Simulation summary

According to PET-OMat-S (machine-learned potential), Ti4Mn2Rh4Au2Al3Ga (Fmm2) has a modulus of rigidity (Hill average) of 67.38 GPa, a Hill-averaged Young's modulus of 179.0 GPa, a highest Gamma-point phonon wavenumber of the calculated cell of 353.9 1/cm, an energy of mixing ΔE_mix (reference states: Ti2MnRh2AuGa2 and Ti2MnRh2AuAl2, both in space group P-4m2) of -0.263 meV atom⁻¹, an isotropic Poisson ratio (VRH) of 0.328 and a speed of sound (longitudinal, polycrystalline) of 5.397 km/s. According to LDA, MnPt3O8 (R-3m) (remark: not the ground state) has a modulus of rigidity (Hill average) of 47.28 GPa, a Hill-averaged Young's modulus of 118.6 GPa, a C11 of 354.5 GPa, a C12 of 95.33 GPa, a C13 of 29.39 GPa and a C33 of 44.16 GPa. At the SevenNet-0 (machine-learned potential) level, La3UAs4 (Pm-3m) shows a modulus of rigidity (Hill average) of 28.80 GPa, a Hill-averaged Young's modulus of 75.09 GPa, a highest Gamma-point phonon wavenumber of the calculated cell of 143.8 1/cm, an energy of mixing ΔE_mix (reference states: UAs and LaAs, both in space group Fm-3m) of 32.67 meV atom⁻¹, an isotropic Poisson ratio (VRH) of 0.304 and a speed of sound (longitudinal, polycrystalline) of 3.818 km/s. According to SevenNet-l3i5+D3(BJ) (machine-learned potential), YHOSe (P21/m) has a modulus of rigidity (Hill average) of 20.06 GPa, a Hill-averaged Young's modulus of 53.73 GPa, an isotropic Poisson ratio (VRH) of 0.340, a speed of sound (longitudinal, polycrystalline) of 4.237 km/s, a transverse acoustic velocity vT in polycrystalline form of 2.088 km/s and an elastic-constant Debye temperature TD of 273.1 K. At the r2SCAN level, CsRbIn2As2O (Cm) shows a modulus of rigidity (Hill average) of 17.43 GPa, a Hill-averaged Young's modulus of 43.15 GPa, an energy of mixing ΔE_mix (reference states: Cs2In2As2O and Rb2In2As2O, both in space group C2/m) of 2.821 meV atom⁻¹, an isotropic Poisson ratio (VRH) of 0.238, a speed of sound (longitudinal, polycrystalline) of 3.184 km/s and a transverse acoustic velocity vT in polycrystalline form of 1.867 km/s. According to SevenNet-0 (machine-learned potential), FeNi5Pt (Imm2) has a modulus of rigidity (Hill average) of 66.97 GPa, a Hill-averaged Young's modulus of 183.5 GPa, a highest Gamma-point phonon wavenumber of the calculated cell of 281.8 1/cm, an energy of mixing ΔE_mix (reference states: FeNi6 and FePt6, both in space group Immm) of 5.949 meV atom⁻¹, an isotropic Poisson ratio (VRH) of 0.370 and a speed of sound (longitudinal, polycrystalline) of 5.428 km/s. According to MACE-MPA-0 (machine-learned potential), Sc4AgZn5 (P4/mmm) has a modulus of rigidity (Hill average) of 34.46 GPa, a Hill-averaged Young's modulus of 87.67 GPa, a C11 of 88.40 GPa, a C12 of 54.94 GPa, a C13 of 51.77 GPa and a C33 of 83.70 GPa. At the Stillinger-Weber (force field) level, ordered Cd0.4Hg0.6Se0.4Te0.2S0.4 (Pm) shows a modulus of rigidity (Hill average) of 23.06 GPa, a Hill-averaged Young's modulus of 60.61 GPa, a highest Gamma-point phonon wavenumber of the calculated cell of 360.1 1/cm, an energy of mixing ΔE_mix (reference states: Cd2Hg3Se2Te3 and Cd2Hg3Se2S3, both in space group R3m) of 14.08 meV atom⁻¹, an isotropic Poisson ratio (VRH) of 0.314 and a speed of sound (longitudinal, polycrystalline) of 3.479 km/s. At the EAM (force field) level, Ag3Cu (R-3m) shows a modulus of rigidity (Hill average) of 34.27 GPa, a Hill-averaged Young's modulus of 93.48 GPa, a C11 of 173.0 GPa, a C12 of 89.84 GPa, a C13 of 80.60 GPa and a C33 of 183.5 GPa. At the PET-MAD-S 1.6 (machine-learned potential) level, SrGeN2 (P21/c) shows a modulus of rigidity (Hill average) of 31.89 GPa, a Hill-averaged Young's modulus of 86.52 GPa, an isotropic Poisson ratio (VRH) of 0.356, a speed of sound (longitudinal, polycrystalline) of 5.277 km/s, a transverse acoustic velocity vT in polycrystalline form of 2.492 km/s and an elastic-constant Debye temperature TD of 336.9 K. According to PET-OMat-S (machine-learned potential), KVCl6 (F-43m) has a modulus of rigidity (Hill average) of 3.39 GPa, a Hill-averaged Young's modulus of 8.77 GPa, a C11 of 10.61 GPa, a C12 of 5.40 GPa, a C44 of 4.04 GPa and an isotropic Poisson ratio (VRH) of 0.295. According to PET-OMAD-S (machine-learned potential), In3LaY2Ga3 (Amm2) has a modulus of rigidity (Hill average) of 32.53 GPa, a Hill-averaged Young's modulus of 83.48 GPa, a highest Gamma-point phonon wavenumber of the calculated cell of 245.0 1/cm, an energy of mixing ΔE_mix (reference states: InYGa and InLaGa, both in space group P-62m) of 9.182 meV atom⁻¹, an isotropic Poisson ratio (VRH) of 0.283 and a speed of sound (longitudinal, polycrystalline) of 3.925 km/s. At the MACE-MPA-0+D3(BJ) (machine-learned potential) level, BeHgS2 (I-42d) shows a modulus of rigidity (Hill average) of 31.46 GPa, a Hill-averaged Young's modulus of 83.36 GPa, a C11 of 110.4 GPa, a C12 of 68.73 GPa, a C13 of 67.56 GPa and a C33 of 91.15 GPa. According to PET-OMat-S (machine-learned potential), V3Ru4Zn (R-3m) has a modulus of rigidity (Hill average) of 98.04 GPa, a Hill-averaged Young's modulus of 256.8 GPa, a C11 of 366.6 GPa, a C12 of 160.6 GPa, a C13 of 149.9 GPa and a C33 of 369.7 GPa. At the PET-OMat-S (machine-learned potential) level, Mn2Fe10Pt2CoNi (Imm2) shows a modulus of rigidity (Hill average) of 67.81 GPa, a Hill-averaged Young's modulus of 175.6 GPa, a highest Gamma-point phonon wavenumber of the calculated cell of 283.1 1/cm, an energy of mixing ΔE_mix (reference states: MnFe5PtCo and MnFe5PtNi, both in space group Amm2) of 0.157 meV atom⁻¹, an isotropic Poisson ratio (VRH) of 0.295 and a speed of sound (longitudinal, polycrystalline) of 4.876 km/s. According to PET-OMAD-S (machine-learned potential), MoW2Ge3Si3 (Amm2) has a modulus of rigidity (Hill average) of 149.9 GPa, a Hill-averaged Young's modulus of 358.4 GPa, a highest Gamma-point phonon wavenumber of the calculated cell of 373.3 1/cm, an energy of mixing ΔE_mix (reference states: WGeSi and MoGeSi, both in space group Fmm2) of -1.550 meV atom⁻¹, an isotropic Poisson ratio (VRH) of 0.195 and a speed of sound (longitudinal, polycrystalline) of 6.287 km/s. According to r2SCAN, AgGa2AsTe2 (I-4m2) has a modulus of rigidity (Hill average) of 21.88 GPa, a Hill-averaged Young's modulus of 57.76 GPa, an isotropic Poisson ratio (VRH) of 0.320, a speed of sound (longitudinal, polycrystalline) of 3.795 km/s, a transverse acoustic velocity vT in polycrystalline form of 1.954 km/s and an elastic-constant Debye temperature TD of 214.8 K. According to PET-OMAD-S (machine-learned potential), NbW4Mo (C2/m) has a modulus of rigidity (Hill average) of 102.4 GPa, a Hill-averaged Young's modulus of 272.2 GPa, an isotropic Poisson ratio (VRH) of 0.329, a speed of sound (longitudinal, polycrystalline) of 4.999 km/s, a transverse acoustic velocity vT in polycrystalline form of 2.524 km/s and an elastic-constant Debye temperature TD of 335.0 K. At the PET-MAD-S 1.6 (machine-learned potential) level, Zn2SnSe3S (Cm) shows a modulus of rigidity (Hill average) of 25.17 GPa, a Hill-averaged Young's modulus of 63.39 GPa, a highest Gamma-point phonon wavenumber of the calculated cell of 310.4 1/cm, an energy of mixing ΔE_mix (reference states: Zn2SnSe4 and Zn2SnS4, both in space group P-42m) of 3.038 meV atom⁻¹, an isotropic Poisson ratio (VRH) of 0.259 and a speed of sound (longitudinal, polycrystalline) of 3.952 km/s. At the MACE-MPA-0 (machine-learned potential) level, Ga6P5Sb (Cm) shows a modulus of rigidity (Hill average) of 29.52 GPa, a Hill-averaged Young's modulus of 77.35 GPa, an isotropic Poisson ratio (VRH) of 0.310, a Vickers hardness predicted by an empirical model of 4.457 GPa, a speed of sound (longitudinal, polycrystalline) of 4.947 km/s and a transverse acoustic velocity vT in polycrystalline form of 2.595 km/s. According to MACE-MPA-0 (machine-learned potential), Ni2AgAl3 (P4/mmm) has a modulus of rigidity (Hill average) of 48.43 GPa, a Hill-averaged Young's modulus of 128.7 GPa, a C11 of 185.6 GPa, a C12 of 101.6 GPa, a C13 of 101.5 GPa and a C33 of 154.4 GPa. According to PET-OMat-S (machine-learned potential), lacunar spinel V4GeSe8 (F-43m) has a modulus of rigidity (Hill average) of 20.70 GPa, a Hill-averaged Young's modulus of 54.92 GPa, a C11 of 77.28 GPa, a C12 of 40.66 GPa, a C44 of 22.46 GPa and an isotropic Poisson ratio (VRH) of 0.327. At the PBEsol level, ordered Sr0.5Ca0.5AsP2 (P1) shows a modulus of rigidity (Hill average) of 27.94 GPa, a Hill-averaged Young's modulus of 70.95 GPa, a highest Gamma-point phonon wavenumber of the calculated cell of 443.5 1/cm, an energy of mixing ΔE_mix (reference states: CaAsP2 and SrAsP2, both in space group P-1) of 6.652 meV atom⁻¹, an isotropic Poisson ratio (VRH) of 0.270 and a speed of sound (longitudinal, polycrystalline) of 4.823 km/s. At the SevenNet-0 (machine-learned potential) level, ordered LaFeSi1.25Ge0.75 (Cm) shows a modulus of rigidity (Hill average) of 31.15 GPa, a Hill-averaged Young's modulus of 84.05 GPa, a highest Gamma-point phonon wavenumber of the calculated cell of 400.2 1/cm, an energy of mixing ΔE_mix (reference states: LaFeSi2 and LaFeGe2, both in space group P21/m) of -13.22 meV atom⁻¹, an isotropic Poisson ratio (VRH) of 0.349 and a speed of sound (longitudinal, polycrystalline) of 4.588 km/s. At the MACE-MPA-0+D3(BJ) (machine-learned potential) level, ScBiO4 (P2/c) shows a modulus of rigidity (Hill average) of 62.44 GPa, a Hill-averaged Young's modulus of 163.7 GPa, an isotropic Poisson ratio (VRH) of 0.311, a speed of sound (longitudinal, polycrystalline) of 5.801 km/s, a transverse acoustic velocity vT in polycrystalline form of 3.038 km/s and an elastic-constant Debye temperature TD of 430.2 K. According to PET-OMat-S (machine-learned potential), Pt2CuGa (P4/mmm) has a modulus of rigidity (Hill average) of 67.11 GPa, a Hill-averaged Young's modulus of 179.8 GPa, a C11 of 264.9 GPa, a C12 of 154.0 GPa, a C13 of 150.8 GPa and a C33 of 238.5 GPa. At the MACE-MPA-0 (machine-learned potential) level, ScMnSi (Pnma) shows a modulus of rigidity (Hill average) of 51.75 GPa, a Hill-averaged Young's modulus of 129.8 GPa, an isotropic Poisson ratio (VRH) of 0.254, a speed of sound (longitudinal, polycrystalline) of 5.902 km/s, a transverse acoustic velocity vT in polycrystalline form of 3.390 km/s and an elastic-constant Debye temperature TD of 447.4 K. According to BEEF-vdW, Ba4SO3 (P-43m) has a modulus of rigidity (Hill average) of 5.71 GPa, a Hill-averaged Young's modulus of 16.36 GPa, a highest Gamma-point phonon wavenumber of the calculated cell of 331.3 1/cm, an energy of mixing ΔE_mix (reference states: BaO and BaS, both in space group F-43m) of 48.66 meV atom⁻¹, an isotropic Poisson ratio (VRH) of 0.432 and a speed of sound (longitudinal, polycrystalline) of 3.329 km/s. At the PBEsol level, NbNO (I41md) shows a modulus of rigidity (Hill average) of 62.18 GPa, a Hill-averaged Young's modulus of 168.5 GPa, a C12 of 116.6 GPa, a C13 of 142.5 GPa, a C33 of 192.3 GPa and a C44 of 38.18 GPa. At the PBEsol level, YScN2 (I41/amd) shows a modulus of rigidity (Hill average) of 137.0 GPa, a Hill-averaged Young's modulus of 330.6 GPa, a C11 of 368.2 GPa, a C12 of 90.05 GPa, a C13 of 95.65 GPa and a C33 of 389.5 GPa. According to MACE-MPA-0 (machine-learned potential), MgZn5S3Se3 (Cm) has a modulus of rigidity (Hill average) of 26.45 GPa, a Hill-averaged Young's modulus of 69.30 GPa and an isotropic Poisson ratio (VRH) of 0.310. According to PET-OMAD-S (machine-learned potential), YIrZn (Cmcm) has a modulus of rigidity (Hill average) of 46.70 GPa, a Hill-averaged Young's modulus of 124.0 GPa, an isotropic Poisson ratio (VRH) of 0.328, a speed of sound (longitudinal, polycrystalline) of 4.183 km/s, a transverse acoustic velocity vT in polycrystalline form of 2.116 km/s and an elastic-constant Debye temperature TD of 267.6 K.